cubic boron arsenide (F-43m, No. 216), C_As-H_i pair, charge state 0, C_3v symmetry by RPBE at r2SCAN's lattice -> H-C bond distance at the defect in the 64-site cell with one k-point 1.239 Å